ZnPd<sub>3</sub>O<sub>7</sub> (zinc palladium oxide) (#148), (0001) facet / r2SCAN / surface energy σ 0.27 J m⁻²